formula	space group	theory	E_form [eV per atom]
strontium iridium gold antimonide Sr2Ir3AuSb4	#115	r²SCAN	-0.57